DFT results

amorphous InGaZnO4 cooled from the melt at 3 K/ps, O atom (bonded to 1 In and 2 Ga; 3.73 Å from the defect) at interstitial H (charge +1; as a hydroxyl; nearest metals Zn at 2.4 Å, Zn at 2.5 Å, In at 2.6 Å, In at 2.8 Å and Ga at 3.3 Å) / r²SCAN (remark: not checked against measurements; a learned potential made the glass; without the cell's charged background, about 0.2 eV higher per unit of positive charge; with the core hole its sign may differ) / initial-state ΔBE(O 1s) vs. the O mean in the defect-free film 0.12 eV / initial-state oxygen 1s core-electron binding energy minus that of the same atom without the defect 0.18 eV
amorphous Ga2O3, O atom (bonded to 3 Ga; 2.62 Å from the defect) at interstitial H (charge -1; as H on metal; nearest metals Ga at 1.6 Å, Ga at 2.4 Å, Ga at 2.6 Å, Ga at 2.9 Å and Ga at 2.9 Å) / r²SCAN (remark: not checked against measurements; a learned potential made the glass; the structure isn't a minimum in HSE06; usually not the lowest form at this charge; without the cell's charged background, about 0.2 eV higher per unit of positive charge; with the core hole its sign may differ) / initial-state ΔBE(O 1s) vs. the O mean in the defect-free film 0.07 eV / initial-state oxygen 1s core-electron binding energy minus that of the same atom without the defect -0.23 eV
amorphous In-Ga-Zn oxide (In:Ga:Zn = 1:3:2), O atom (bonded to 2 Ga and 1 Zn; 2.94 Å from the defect) at an O vacancy (charge +2; the missing O was bonded to 1 In, 1 Ga and 2 Zn; nearest metals In at 2.4 Å, Zn at 2.5 Å, Zn at 2.8 Å, Ga at 3.0 Å and Ga at 3.3 Å) / r²SCAN (remark: not checked against measurements; a learned potential made the glass; without the cell's charged background, about 0.2 eV higher per unit of positive charge; with the core hole its sign may differ) / initial-state ΔBE(O 1s) vs. the O mean in the defect-free film 0.03 eV / initial-state oxygen 1s core-electron binding energy minus that of the same atom without the defect 0.16 eV
amorphous In-Ga-Zn-O (In:Ga:Zn = 5:1:6), O atom (bonded to 3 In and 1 Zn; 3.24 Å from the defect) at an O vacancy holding one H (charge -1; as H on metal; the missing O was bonded to 1 In, 1 Ga and 1 Zn; nearest metals In at 1.7 Å, In at 2.0 Å, In at 2.3 Å, Zn at 2.3 Å and Zn at 3.7 Å) / r²SCAN (remark: not checked against measurements; a learned potential made the glass; the structure isn't a minimum in HSE06; metals trap two of the electrons, and in HSE06 such forms are almost never as stable as charge +1; without the cell's charged background, about 0.2 eV higher per unit of positive charge; with the core hole its sign may differ) / initial-state ΔBE(O 1s) vs. the O mean in the defect-free film -0.21 eV / initial-state oxygen 1s core-electron binding energy minus that of the same atom without the defect -0.09 eV
a-InZnO (In:Zn = 1:3), O atom (bonded to 2 In and 2 Zn; 3.45 Å from the defect) at interstitial H (charge -1; as a hydroxyl; nearest metals Zn at 2.6 Å, In at 2.7 Å, In at 2.8 Å, Zn at 2.9 Å and Zn at 2.9 Å) / r²SCAN (remark: not checked against measurements; a learned potential made the glass; it may ionize in a larger cell; metals trap two of the electrons, and in HSE06 such forms are almost never as stable as charge +1; without the cell's charged background, about 0.2 eV higher per unit of positive charge; with the core hole its sign may differ) / initial-state ΔBE(O 1s) vs. the O mean in the defect-free film 0.16 eV / initial-state oxygen 1s core-electron binding energy minus that of the same atom without the defect -0.05 eV
In2O3 with an amorphous structure, O atom (bonded to 4 In; 3.42 Å from the defect) at interstitial H (charge +1; as a hydroxyl; nearest metals In at 2.6 Å, In at 2.6 Å, In at 2.8 Å, In at 2.8 Å and In at 3.5 Å) / r²SCAN (remark: not checked against measurements; a learned potential made the glass; without the cell's charged background, about 0.2 eV higher per unit of positive charge; with the core hole its sign may differ) / initial-state ΔBE(O 1s) vs. the O mean in the defect-free film 0.28 eV / initial-state oxygen 1s core-electron binding energy minus that of the same atom without the defect 0.26 eV
amorphous In-Ga-Zn-O (In:Ga:Zn = 5:1:3), O atom (bonded to 3 In; 2.70 Å from the defect) at interstitial H (charge -1; as a hydroxyl; nearest metals Zn at 2.6 Å, In at 2.6 Å, Zn at 3.0 Å, In at 3.0 Å and In at 3.2 Å) / r²SCAN (remark: not checked against measurements; a learned potential made the glass; it may ionize in a larger cell; metals trap two of the electrons, and in HSE06 such forms are almost never as stable as charge +1; includes a lasting rearrangement of the glass; without the cell's charged background, about 0.2 eV higher per unit of positive charge; with the core hole its sign may differ) / initial-state ΔBE(O 1s) vs. the O mean in the defect-free film -0.09 eV / initial-state oxygen 1s core-electron binding energy minus that of the same atom without the defect 0.07 eV
amorphous In-Ga-Zn-O (In:Ga:Zn = 3:1:1), O atom (neighbours Zn at 2.18 Å (which has 5 O), In at 2.18 Å (5 O), In at 2.19 Å (6 O), In at 2.41 Å (5 O); 3.36 Å from the defect) at an O vacancy holding one H (charge -1; as H on metal; the missing O was bonded to 3 In and 1 Ga; nearest metals Ga at 1.4 Å, In at 2.0 Å, In at 2.5 Å, In at 3.6 Å and Ga at 3.9 Å) / r²SCAN (remark: not checked against measurements; a learned potential made the glass; metals trap two of the electrons, and in HSE06 such forms are almost never as stable as charge +1; without the cell's charged background, about 0.2 eV higher per unit of positive charge; with the core hole its sign may differ) / initial-state ΔBE(O 1s) vs. the O mean in the defect-free film 0.07 eV / initial-state oxygen 1s core-electron binding energy minus that of the same atom without the defect 0.46 eV